First-principles data

## C11H9F2NO3 (P21)
r2SCAN+rVV10 results
energy above the hull (EAH): 256 meV atom⁻¹
E_coh per atom: 5.09 eV per atom
crystal density: 1.63 g cm⁻³

## HfCoRhPt (Pmmm)
r²SCAN results
unscreened plasma energy of the conduction electrons: 4.46 eV
lowest unscreened intraband plasma energy over electric-field directions: 4.14 eV
lowest plasmon excitation energy: 9.29 eV
solar absorptance of an opaque sample: 46 %
daylight transmittance of a 10 nm film: 16 %
hyperbolic window width: 0.00 eV

## trigonal TiCr₃Al₂C₂ (P3m1)
r²SCAN results
density of states at the Fermi level: 0.37 per eV per atom

## tetragonal LaNiRuAs₂ (P4/nmm)
r²SCAN results
La 5d orbital occupancy per atom: 2.2
La 4f orbital occupancy per atom: 0.2
centre of gravity of the occupied La 4f states with respect to the Fermi energy: -2.05 eV
Ni 3d orbital occupancy per atom: 8.8
centre of gravity of the occupied Ni 3d states with respect to the Fermi energy: -2.24 eV
Ru 4d orbital occupancy per atom: 7.4